Calculated properties

## LiCuO2 [Fd-3m]
r²SCAN+U results
density: 4.98 g/cm³
energy above competing phases: 12 meV/atom